DFT results

| formula | system | method | nearest-neighbour Ti–Ru spacing (minimum) [Å] | nearest-neighbour Ti–Ti spacing (minimum) [Å] | Bader charge of the Ti solute [e] | normal expansion relative to the clean grain boundary [Å] |
|---|---|---|---|---|---|---|
| Ti at the (10-12)[1-210] symmetric tilt grain boundary in hcp Ru | substituting for Ru, 5.84 solute atoms per nm² | r2SCAN meta-GGA | 2.57 | 2.70 | 1.30 | 0.11 |